Calculated properties

According to PET-OMat-S (machine-learned potential), a neutral N vacancy (next to 1 Ga and 3 In) in InGaN2 (space group P3m1) (under +1.5% of biaxial strain in the (0001) plane (on the ordered crystal's own axes), 32-atom cell, from the pure elements) has a defect formation energy of 1.10 eV.
According to PET-OMat-S (machine-learned potential), a neutral S vacancy (next to 4 Pb and 2 Sn) in SnPb3S4 (space group Cmmm) (32-atom cell, from the pure elements) has a defect formation energy of 2.04 eV.
According to LDA, the neutral V$_\text{P}$ defect (site 2 of 3) in a sheet of As$_4$Br$_3$P$_3$ (vs. pure elements, 30 atoms/cell) (remark: doubtful: it includes the strain energy of another functional's geometry) has a defect formation energy of 0.49 eV.
At the r²SCAN level, the neutral Si$_\text{Ge}$ defect in rhombohedral Ge$_3$N$_8$Si$_3$ (space group R$\bar{3}$m) (vs. pure elements, 28 atoms/cell) shows a defect formation energy of -2.60 eV.
At the PBEsol level, the neutral Sn$_\text{i}$ defect in orthorhombic S$_3$SeSn$_2$ (space group Ima2) (vs. pure elements, 24 atoms/cell) (remark: doubtful: it includes the strain energy of another functional's geometry) shows a defect formation energy of -0.19 eV.
At the PET-OMat-S+D3(BJ) (machine-learned potential) level, the neutral V$_\text{Te}$ defect (site 4 of 6) in a sheet of BiSb$_3$Te$_6$ (vs. pure elements, 20 atoms/cell) shows a defect formation energy of 1.98 eV.
At the PBE level, the neutral V$_\text{O}$ defect (site 2 of 6) in monoclinic Hf$_3$N$_4$O$_6$Zr$_3$ (space group Cm) (vs. pure elements, 32 atoms/cell) shows a defect formation energy of 6.42 eV.
According to PBEsol, a neutral Hf vacancy in a sheet of HfSSe (36-atom cell, from the pure elements) (remark: doubtful: it includes the strain energy of another functional's geometry) has a defect formation energy of 7.60 eV.
According to PBEsol, the neutral V$_\text{Al}$ defect in orthorhombic AlCdInO$_4$ (space group Imma) (vs. pure elements, 28 atoms/cell) has a defect formation energy of 11.60 eV.
According to SCAN, a neutral Li interstitial in MgZnO2 (space group R-3m) (28-atom cell, from the pure elements) (remark: doubtful: it includes the strain energy of another functional's geometry) has a defect formation energy of 3.19 eV.
At the PET-OMat-S (machine-learned potential) level, the neutral C$_\text{i}$ defect in rhombohedral MnS (space group R$\bar{3}$m) (28-atom supercell, Mn-rich conditions) shows a defect formation energy of 2.91 eV.
According to MACE-MPA-0+D3(BJ) (machine-learned potential), a neutral Se-on-Te antisite (site 1 of 3) in Sb4SeTe5 (space group P-1) (30-atom cell, from the pure elements) has a defect formation energy of -0.14 eV.
According to LDA, the neutral Cu$_\text{i}$ defect in monoclinic GeO$_8$Si$_3$ (space group C2) (vs. pure elements, 24 atoms/cell) (remark: doubtful: it includes the strain energy of another functional's geometry) has a defect formation energy of 2.67 eV.
At the PET-OMat-S (machine-learned potential) level, the neutral V$_\text{Sn}$ defect (4-fold site) in spinel N$_4$Sn$_3$ (space group Fd$\bar{3}$m) (28-atom supercell, Sn-rich conditions) shows a defect formation energy of 7.38 eV.
At the LDA level, the neutral B$_\text{i}$ defect in hexagonal HfN$_2$Ti (space group P$\bar{6}$m2) (vs. pure elements, 36 atoms/cell) (remark: doubtful: it includes the strain energy of another functional's geometry) shows a defect formation energy of 3.59 eV.
According to r²SCAN, the neutral V$_\text{Sr}$ defect in trigonal BaO$_3$Sr$_2$ (space group P$\bar{3}$m1) (vs. pure elements, 24 atoms/cell) (remark: doubtful: it includes the strain energy of another functional's geometry) has a defect formation energy of 8.03 eV.